Computed values

Crystal	Symmetry	Method	Result
orthorhombic Cu4AuGe	Imma, #74	r²SCAN	copper 3d density of states at the Fermi energy per eV per copper atom 0.11; gold 5d density of states at the Fermi energy per eV per gold atom 0.089; germanium 4s density of states at the Fermi energy per eV per germanium atom 0.11; germanium 4p density of states at the Fermi energy per eV per germanium atom 0.41
orthorhombic Sr2CoCuSn4	Amm2, #38	r²SCAN	strontium 4d density of states at the Fermi energy per eV per strontium atom 0.37; cobalt 3d density of states at the Fermi energy per eV per cobalt atom 0.63; copper 3d density of states at the Fermi energy per eV per copper atom 0.14; tin 5s density of states at the Fermi energy per eV per tin atom 0.042; tin 5p density of states at the Fermi energy per eV per tin atom 0.34